Computed values

Within DFT-PBEsol, TiTa2Nb3N6 (P3m1) (+1.6% biaxial strain in the (0001) plane) is found to have an electronic density of states near the Fermi level (within about 0.4 eV) of 0.315 states/eV per atom, an energy difference ΔE with respect to the unstrained lattice of 12.28 meV/atom and an average in-plane stress (tensile positive) of 11.56 GPa.
Within DFT-r2SCAN, Ru8GeSi7 (Cm) is found to have an electronic density of states near the Fermi level (within about 0.4 eV) of 0.618 states/eV per atom.
Within PBE+D3(BJ), W₃MoS₂Te₆ (Pm) (-1% equibiaxial strain in (001)) is found to have an electronic density of states near the Fermi level (within about 0.4 eV) of 0.297 states/eV per atom, an energy difference ΔE with respect to the unstrained lattice of 2.448 meV/atom and an average in-plane stress (tensile positive) of -1.724 GPa.
Within r²SCAN+D3(BJ), Mo3ReS8 (Imm2) (+1% biaxial strain in the (010) plane) is found to have an electronic density of states near the Fermi level (within about 0.4 eV) of 0.294 states/eV per atom, an energy difference ΔE with respect to the unstrained lattice of 2.189 meV/atom and an average in-plane stress (tensile positive) of 2.064 GPa.